When Y4PtAl (No. 216) is calculated with r2SCAN, the mean atomic volume is 26 Å³/atom.
We ran r2SCAN+rVV10 shifted to the HSE06 gap on Ba2Bi2S5 (No. 12) and found that its refractive index n (λ → ∞) is 2.91, its high-frequency relative permittivity is 8.47, its 589 nm refractive index is 3.69, its long-wavelength Δn is 0.249, its birefringence value (Δn) at λ = 589 nm is 0.951 and its direct absorption edge (α = 1 μm⁻¹) is 2.15 eV.
When YbBi2S4 (No. 62) is calculated with r2SCAN shifted to the HSE06 gap, the a-axis refractive index at 589 nm is 2.88, the refractive index n along [010] at λ = 589 nm is 2.76 and the real part of the refractive index for E ∥ c at 589 nm is 2.80.
When Ca3NiIn3Ge2 (No. 189) is calculated with r2SCAN, the magnitude of the Ni quadrupole coupling constant is 19.2 MHz, the Ni NQR frequency ν_NQR (highest line) is 9.61 MHz, the EFG tensor eigenvalue V_zz for In is -9.28 ×10²¹ V/m², the asymmetry parameter η of the In EFG tensor is 0.28, the magnitude of the In quadrupole coupling constant is 173 MHz and the In NQR frequency ν_NQR (highest line) is 28.7 MHz.
We ran HSE06 on FrK2PdF5 (P4/mbm) and found that its calculated minimum direct band gap is 4.61 eV, its bandgap calculated with spin–orbit coupling (SOC) is 4.49 eV and its calculated min. direct gap (incl. SOC) is 4.49 eV.
We ran r2SCAN on SrLa5Ag6 (No. 65) and found that its elastic stiffness constant C11 is 78.5 GPa, its elastic stiffness constant C12 is 34.7 GPa, its elastic stiffness constant C13 is 40.5 GPa, its elastic stiffness constant C22 is 77.5 GPa, its elastic stiffness constant C23 is 40.0 GPa and its elastic stiffness constant C33 is 69.5 GPa.
We ran r2SCAN shifted to the HSE06 gap on CdInCrS4 (No. 74) and found that its refractive index n (λ → ∞) is 2.59, its high-frequency relative permittivity is 6.72, its 589 nm refractive index is 2.81, its long-wavelength Δn is 0.024, its birefringence value (Δn) at λ = 589 nm is 0.028 and its direct absorption edge (α = 1 μm⁻¹) is 2.73 eV.
We ran r2SCAN on RbNbWO6 (Imma) and found that its mean atoms-in-molecules (AIM) basin volume for Rb is 29.9 Å^3, its mean atoms-in-molecules (AIM) basin volume for Nb is 8.8 Å^3, its mean atoms-in-molecules (AIM) basin volume for W is 8.5 Å^3 and its mean atoms-in-molecules (AIM) basin volume for O is 15.2 Å^3.
We ran r2SCAN+rVV10 on C8H2O4Br4 (No. 12) and found that its E_hull is 213 meV/atom, its crystal binding energy relative to isolated atoms is 4.97 eV per atom and its ρ_calc is 2.73 g/cm^3.
We ran r2SCAN+rVV10 on RbAgSe (P63/mmc) and found that its avg. Bader charge (Rb) is 0.78 e, its avg. Bader charge (Ag) is 0.14 e and its avg. Bader charge (Se) is -0.92 e.
When chalcopyrite MgSnAs2 (No. 122) is calculated with r2SCAN+rVV10, the rate of change of the band gap with pressure is 87.0 meV/GPa, the calculated V(dE_g/dV) is -4.79 eV, the calculated derivative of the smallest direct gap with respect to ln V is -4.79 eV and the bulk modulus (K) is 55.1 GPa.
We ran r2SCAN on WAl6 (No. 63) and found that its elastic stiffness constant C11 is 220 GPa, its elastic stiffness constant C12 is 47.8 GPa, its elastic stiffness constant C13 is 70.3 GPa, its elastic stiffness constant C22 is 217 GPa, its elastic stiffness constant C23 is 57.2 GPa and its elastic stiffness constant C33 is 165 GPa.
When Rb3Sr2RhO6 (No. 12) is calculated with r2SCAN, the effective mass of electrons at an angle of 5° to [101] is 3.1 m₀, the effective mass of electrons along the crystallographic b axis is 5.5 m₀ and the effective mass of electrons in the [10−1] direction is 7.6 m₀.
When Rb4OsO4 (C2/m) is calculated with r2SCAN, the magnitude of the Os spin magnetic moment with spin-orbit coupling is 0.78 μ_B.
When RbIn5S8 (No. 12) is calculated with r2SCAN shifted to the HSE06 gap, the refractive index n (λ → ∞) is 2.50, the high-frequency relative permittivity is 6.23, the 589 nm refractive index is 2.69, the long-wavelength Δn is 0.038, the birefringence value (Δn) at λ = 589 nm is 0.059 and the direct absorption edge (α = 1 μm⁻¹) is 2.70 eV.
We ran r2SCAN+rVV10 on RbAgBaI4 (P21/m) and found that its I 5p PDOS per atom integrated over occupied states is 5.7 and its mean energy of the filled iodine 5p states measured from the valence band edge is -1.70 eV.